| Compound | Space group | Method | Net magnetic moment [μB per atom] |
|---|---|---|---|
| Tl2GeF6 | P-3m1 | DFT-r2SCAN | 0.00 |